Simulation summary

[DFT-r2SCAN] amorphous indium zinc oxide with an atomic In:Zn ratio of 2:1, O atom (bonded to 3 In and 1 Zn at 2.09 to 2.28 Å), defect-free quenched configuration #7 (remark: such values missed their lab check; a learned potential made the glass): NQCC C_Q for ¹⁷O = 2.12 MHz, asymmetry parameter η of the electric field gradient tensor = 0.82
[LAK on r2SCAN geometries] amorphous In2O3, O atom (bonded to 3 In; 3.42 Å from the defect) at interstitial H (charge +1; as a hydroxyl; nearest metals In at 2.6 Å, In at 2.7 Å, In at 2.8 Å, In at 2.9 Å and In at 2.9 Å) (remark: such values missed their lab check; a learned potential made the glass): NQCC C_Q for ¹⁷O = 5.71 MHz
[HSE06 on r2SCAN geometries] amorphous gallium zinc oxide with an atomic Ga:Zn ratio of 5:1, O atom (bonded to 3 Ga at 1.83 to 2.07 Å), defect-free quenched configuration #5 (remark: such values missed their lab check; a learned potential made the glass): NQCC C_Q for ¹⁷O = 5.81 MHz
[LAK on r2SCAN geometries] amorphous In-Ga-Zn oxide (In:Ga:Zn = 1:1:2), O atom (bonded to 1 In, 1 Ga and 2 Zn; 2.67 Å from the defect) at interstitial H (charge -1; as H on metal; nearest metals Zn at 1.6 Å, Zn at 1.9 Å, Ga at 2.5 Å, Zn at 2.6 Å and Ga at 3.0 Å) (remark: such values missed their lab check; a learned potential made the glass; usually not the lowest form at this charge; the sign means little, as η is near 1): NQCC C_Q for ¹⁷O = -3.15 MHz
[HSE06 on r2SCAN geometries] amorphous In-Zn oxide (In:Zn = 1:5), O atom (bonded to 1 In and 3 Zn; 3.93 Å from the defect) at interstitial H (charge +1; as a hydroxyl; nearest metals Zn at 2.2 Å, Zn at 2.3 Å, Zn at 2.4 Å, Zn at 2.5 Å and Zn at 2.6 Å) (remark: such values missed their lab check; a learned potential made the glass): NQCC C_Q for ¹⁷O = 0.53 MHz
[DFT-r2SCAN] amorphous gallium zinc oxide with an atomic Ga:Zn ratio of 1:2, O atom (bonded to 2 Ga and 1 Zn; 2.68 Å from the defect) at an O vacancy holding one H (charge -1; as H on metal; the missing O was bonded to 1 Ga and 3 Zn; nearest metals Ga at 1.7 Å, Zn at 1.9 Å, Zn at 2.1 Å, Zn at 2.3 Å and Ga at 3.5 Å) (remark: such values missed their lab check; a learned potential made the glass; metals trap two of the electrons, and in HSE06 such forms are almost never as stable as charge +1): NQCC C_Q for ¹⁷O = 5.37 MHz, asymmetry parameter η of the electric field gradient tensor = 0.70
[LAK on r2SCAN geometries] amorphous oxide with a metal composition of In:Ga:Zn = 2:3:1, O atom (bonded to 2 Ga and 1 Zn; 3.54 Å from the defect) at interstitial H (charge +1; as a hydroxyl; nearest metals Ga at 2.5 Å, In at 2.6 Å, In at 2.8 Å, In at 2.8 Å and In at 3.1 Å) (remark: such values missed their lab check; a learned potential made the glass): NQCC C_Q for ¹⁷O = -4.09 MHz
[HSE06 on r2SCAN geometries] amorphous oxide with a metal composition of In:Ga:Zn = 2:1:3, O atom (bonded to 1 In, 1 Ga and 2 Zn; 2.52 Å from the defect) at interstitial H (charge -1; as a hydroxyl; nearest metals In at 2.3 Å, In at 2.5 Å, Zn at 2.5 Å, Zn at 2.6 Å and Zn at 2.7 Å) (remark: such values missed their lab check; a learned potential made the glass; metals trap two of the electrons, and in HSE06 such forms are almost never as stable as charge +1): NQCC C_Q for ¹⁷O = 2.40 MHz
[LAK on r2SCAN geometries] amorphous oxide with a metal composition of In:Ga:Zn = 4:1:1, O atom (bonded to 3 In and 1 Zn; 2.60 Å from the defect) at an O vacancy with one H 3.6 Å away (charge -1; as H on metal; the missing O was bonded to 2 In, 1 Ga and 1 Zn; the metals nearest to the vacant site are Zn at 1.8 Å, In at 1.8 Å, Zn at 2.5 Å, In at 2.7 Å and In at 3.5 Å) (remark: such values missed their lab check; a learned potential made the glass; it may ionize in a larger cell; metals trap two of the electrons, and in HSE06 such forms are almost never as stable as charge +1): NQCC C_Q for ¹⁷O = -3.04 MHz
[HSE06 on r2SCAN geometries] amorphous indium gallium oxide with an atomic In:Ga ratio of 2:1, O atom (bonded to 2 In and 2 Ga at 1.91 to 2.33 Å), defect-free quenched configuration #8 (remark: such values missed their lab check; a learned potential made the glass): NQCC C_Q for ¹⁷O = 1.60 MHz
[DFT-r2SCAN] amorphous gallium zinc oxide with an atomic Ga:Zn ratio of 1:5, O atom (bonded to 4 Zn; 3.85 Å from the defect) at an O vacancy (charge +2; the missing O was bonded to 1 Ga and 2 Zn; nearest metals Zn at 2.0 Å, Zn at 2.7 Å, Ga at 2.7 Å, Zn at 2.8 Å and Zn at 3.0 Å) (remark: such values missed their lab check; a learned potential made the glass; includes a lasting rearrangement of the glass): NQCC C_Q for ¹⁷O = 2.48 MHz, asymmetry parameter η of the electric field gradient tensor = 0.85
[HSE06 on r2SCAN geometries] amorphous oxide with a metal composition of In:Ga:Zn = 2:1:1, O atom (bonded to 1 In, 1 Ga and 1 Zn; 2.79 Å from the defect) at an O vacancy with one H 2.1 Å away (charge -1; as H on metal; the missing O was bonded to 2 In and 1 Ga; the metals nearest to the vacant site are Ga at 1.5 Å, In at 1.7 Å, In at 2.3 Å, Ga at 3.8 Å and In at 3.9 Å) (remark: such values missed their lab check; a learned potential made the glass; metals trap two of the electrons, and in HSE06 such forms are almost never as stable as charge +1): NQCC C_Q for ¹⁷O = 5.08 MHz
[DFT-r2SCAN] amorphous In-Ga-Zn oxide (In:Ga:Zn = 1:2:1), O atom (of a hydroxyl; neighbours Ga at 2.03 Å (which has 5 O), Zn at 2.04 Å (4 O), In at 2.16 Å (6 O); H at 0.994 Å; 0.99 Å from the defect) at interstitial H (charge +1; as a hydroxyl; nearest metals Zn at 2.4 Å, Ga at 2.5 Å, In at 2.7 Å, Zn at 2.8 Å and Zn at 2.9 Å) (remark: such values missed their lab check; a learned potential made the glass): NQCC C_Q for ¹⁷O = -5.00 MHz, asymmetry parameter η of the electric field gradient tensor = 0.30
[HSE06 on r2SCAN geometries] amorphous indium zinc oxide with an atomic In:Zn ratio of 1:2, O atom (bonded to 3 In and 1 Zn; to 3 In without the defect; 2.61 Å from the defect) at interstitial H (charge -1; as a hydroxyl; nearest metals Zn at 2.4 Å, Zn at 2.5 Å, In at 2.9 Å, Zn at 3.0 Å and In at 3.1 Å) (remark: such values missed their lab check; a learned potential made the glass; it may ionize in a larger cell; metals trap two of the electrons, and in HSE06 such forms are almost never as stable as charge +1; includes a lasting rearrangement of the glass; the sign means little, as η is near 1): NQCC C_Q for ¹⁷O = -4.06 MHz
[LAK on r2SCAN geometries] amorphous In-Ga-Zn oxide (In:Ga:Zn = 3:2:1), O atom (of a hydroxyl; neighbours Zn at 2.00 Å (which has 4 O), In at 2.26 Å (5 O), In at 2.34 Å (6 O); H at 0.980 Å; 0.98 Å from the defect) at interstitial H (charge -1; as a hydroxyl; nearest metals In at 2.4 Å, Zn at 2.4 Å, In at 2.5 Å, Ga at 2.6 Å and In at 3.1 Å) (remark: such values missed their lab check; a learned potential made the glass; metals trap two of the electrons, and in HSE06 such forms are almost never as stable as charge +1): NQCC C_Q for ¹⁷O = -5.25 MHz, asymmetry parameter η of the electric field gradient tensor = 0.52
[DFT-r2SCAN] amorphous oxide with a metal composition of In:Ga:Zn = 3:1:1, O atom (bonded to 1 In and 2 Ga; 3.36 Å from the defect) at an O vacancy (charge 0; the missing O was bonded to 1 In and 2 Ga; nearest metals In at 1.4 Å, Ga at 1.8 Å, Ga at 2.3 Å, In at 3.5 Å and In at 3.5 Å) (remark: such values missed their lab check; a learned potential made the glass; it may ionize in a larger cell): NQCC C_Q for ¹⁷O = 5.70 MHz, asymmetry parameter η of the electric field gradient tensor = 0.48
[LAK on r2SCAN geometries] amorphous gallium zinc oxide with an atomic Ga:Zn ratio of 2:1, O atom (bonded to 2 Ga and 1 Zn; 3.99 Å from the defect) at interstitial H (charge -1; as H on metal; nearest metals Ga at 1.6 Å, Zn at 1.9 Å, Ga at 3.0 Å, Ga at 3.3 Å and Ga at 3.6 Å) (remark: such values missed their lab check; a learned potential made the glass; usually not the lowest form at this charge; includes a lasting rearrangement of the glass): NQCC C_Q for ¹⁷O = 4.98 MHz
[DFT-r2SCAN] amorphous oxide with a metal composition of In:Ga:Zn = 1:4:1, O atom (bonded to 1 In, 1 Ga and 1 Zn; 3.40 Å from the defect) at an O vacancy (charge 0; the missing O was bonded to 1 In and 2 Ga; nearest metals Ga at 1.3 Å, In at 1.9 Å, Ga at 2.0 Å, Zn at 3.3 Å and Ga at 3.4 Å) (remark: such values missed their lab check; a learned potential made the glass): NQCC C_Q for ¹⁷O = 5.25 MHz, asymmetry parameter η of the electric field gradient tensor = 0.83
[DFT-r2SCAN] amorphous indium gallium oxide with an atomic In:Ga ratio of 1:5, O atom (bonded to 2 In and 1 Ga; 3.96 Å from the defect) at interstitial H (charge -1; as H on metal; nearest metals Ga at 1.5 Å, Ga at 2.7 Å, Ga at 2.8 Å, Ga at 2.9 Å and Ga at 3.1 Å) (remark: such values missed their lab check; a learned potential made the glass; usually not the lowest form at this charge): NQCC C_Q for ¹⁷O = -3.78 MHz, asymmetry parameter η of the electric field gradient tensor = 0.30
[HSE06 on r2SCAN geometries] amorphous indium zinc oxide with an atomic In:Zn ratio of 5:1, O atom (bonded to 3 In at 2.03 to 2.12 Å), defect-free quenched configuration #5 (remark: such values missed their lab check; a learned potential made the glass): NQCC C_Q for ¹⁷O = 5.58 MHz
[HSE06 on r2SCAN geometries] amorphous oxide with a metal composition of In:Ga:Zn = 1:3:2, O atom (bonded to 2 In and 2 Ga; 2.14 Å from the defect) at an O vacancy (charge +2; the missing O was bonded to 1 In, 1 Ga and 2 Zn; nearest metals Ga at 1.9 Å, Zn at 2.3 Å, Zn at 2.3 Å, In at 2.8 Å and Zn at 3.4 Å) (remark: such values missed their lab check; a learned potential made the glass): NQCC C_Q for ¹⁷O = -2.55 MHz
[DFT-r2SCAN] amorphous In-Ga-Zn oxide (In:Ga:Zn = 10:1:1), O atom (bonded to 3 In and 1 Zn; 3.01 Å from the defect) at an O vacancy holding one H (charge -1; as H on metal; the missing O was bonded to 2 In and 1 Ga; nearest metals In at 1.6 Å, In at 2.1 Å, Ga at 2.4 Å, Zn at 3.6 Å and In at 3.9 Å) (remark: such values missed their lab check; a learned potential made the glass; it may ionize in a larger cell; metals trap two of the electrons, and in HSE06 such forms are almost never as stable as charge +1): NQCC C_Q for ¹⁷O = 2.12 MHz, asymmetry parameter η of the electric field gradient tensor = 0.85
[DFT-r2SCAN] amorphous In-Zn oxide (In:Zn = 1:3), O atom (bonded to 1 In and 3 Zn; 3.59 Å from the defect) at an O vacancy (charge +2; the missing O was bonded to 2 In and 1 Zn; nearest metals In at 2.4 Å, In at 2.4 Å, Zn at 2.7 Å, Zn at 3.0 Å and Zn at 3.4 Å) (remark: such values missed their lab check; a learned potential made the glass): NQCC C_Q for ¹⁷O = -2.76 MHz, asymmetry parameter η of the electric field gradient tensor = 0.78
[HSE06 on r2SCAN geometries] amorphous InGaZnO4 of low density (5.24 g/cm³), O atom (bonded to 1 Ga and 2 Zn; 3.65 Å from the defect) at an O vacancy (charge +2; the missing O was bonded to 1 In, 1 Ga and 1 Zn; nearest metals Ga at 2.4 Å, In at 2.5 Å, Zn at 2.6 Å, Ga at 2.8 Å and Zn at 3.3 Å) (remark: such values missed their lab check; a learned potential made the glass): NQCC C_Q for ¹⁷O = 3.38 MHz
[HSE06 on r2SCAN geometries] amorphous In-Ga oxide (In:Ga = 3:1), O atom (bonded to 3 In and 1 Ga; 3.03 Å from the defect) at an O vacancy (charge +2; the missing O was bonded to 2 In and 1 Ga; nearest metals Ga at 2.3 Å, In at 2.5 Å, In at 2.5 Å, Ga at 2.6 Å and In at 2.9 Å) (remark: such values missed their lab check; a learned potential made the glass): NQCC C_Q for ¹⁷O = -3.72 MHz
[DFT-r2SCAN] amorphous indium gallium oxide with an atomic In:Ga ratio of 1:2, O atom (bonded to 2 In and 1 Ga; 3.06 Å from the defect) at interstitial H (charge -1; as a hydroxyl; nearest metals Ga at 2.5 Å, Ga at 2.6 Å, In at 2.6 Å, Ga at 2.8 Å and In at 2.8 Å) (remark: such values missed their lab check; a learned potential made the glass; metals trap two of the electrons, and in HSE06 such forms are almost never as stable as charge +1; includes a lasting rearrangement of the glass): NQCC C_Q for ¹⁷O = 6.21 MHz, asymmetry parameter η of the electric field gradient tensor = 0.50
[LAK on r2SCAN geometries] amorphous oxide with a metal composition of In:Ga:Zn = 5:1:3, O atom (bonded to 1 In, 1 Ga and 2 Zn; 3.21 Å from the defect) at an O vacancy holding one H (charge +1; as H on metal; the missing O was bonded to 2 In and 2 Zn; nearest metals Zn at 1.9 Å, Zn at 2.0 Å, In at 2.2 Å, In at 2.4 Å and Ga at 3.3 Å) (remark: such values missed their lab check; a learned potential made the glass): NQCC C_Q for ¹⁷O = -1.84 MHz
[DFT-r2SCAN] amorphous indium zinc oxide with an atomic In:Zn ratio of 1:1, O atom (bonded to 2 In and 2 Zn; 3.30 Å from the defect) at an O vacancy (charge +2; the missing O was bonded to 2 In and 2 Zn; nearest metals In at 2.4 Å, In at 2.7 Å, Zn at 2.7 Å, Zn at 2.7 Å and Zn at 2.7 Å) (remark: such values missed their lab check; a learned potential made the glass): NQCC C_Q for ¹⁷O = -1.68 MHz, asymmetry parameter η of the electric field gradient tensor = 0.51
[HSE06 on r2SCAN geometries] amorphous oxide with a metal composition of In:Ga:Zn = 4:2:3, O atom (bonded to 1 Ga and 2 Zn; 3.49 Å from the defect) at an O vacancy (charge 0; the missing O was bonded to 1 In, 1 Ga and 1 Zn; nearest metals Ga at 1.7 Å, Zn at 1.9 Å, In at 2.4 Å, Zn at 3.0 Å and Zn at 3.5 Å) (remark: such values missed their lab check; a learned potential made the glass): NQCC C_Q for ¹⁷O = 3.61 MHz
[DFT-r2SCAN] amorphous gallium zinc oxide with an atomic Ga:Zn ratio of 1:1, O atom (bonded to 1 Ga and 2 Zn at 1.84 to 1.95 Å), defect-free quenched configuration #5 (remark: such values missed their lab check; a learned potential made the glass): NQCC C_Q for ¹⁷O = 5.34 MHz, asymmetry parameter η of the electric field gradient tensor = 0.81
[HSE06 on r2SCAN geometries] amorphous oxide with a metal composition of In:Ga:Zn = 3:1:2, O atom (bonded to 3 In and 1 Zn; 3.42 Å from the defect) at an O vacancy (charge +2; the missing O was bonded to 1 In, 2 Ga and 1 Zn; nearest metals Zn at 2.2 Å, Ga at 2.3 Å, Ga at 2.4 Å, In at 2.5 Å and Zn at 3.4 Å) (remark: such values missed their lab check; a learned potential made the glass): NQCC C_Q for ¹⁷O = -2.80 MHz
[DFT-r2SCAN] amorphous Ga2O3, O atom (bonded to 3 Ga; 2.66 Å from the defect) (the higher in coupling of 2 such) at an O vacancy holding one H (charge -1; as H on metal; the missing O was bonded to 3 Ga; nearest metals Ga at 1.5 Å, Ga at 1.8 Å, Ga at 2.2 Å, Ga at 3.3 Å and Ga at 3.4 Å) (remark: such values missed their lab check; a learned potential made the glass; metals trap two of the electrons): NQCC C_Q for ¹⁷O = 6.72 MHz, asymmetry parameter η of the electric field gradient tensor = 0.38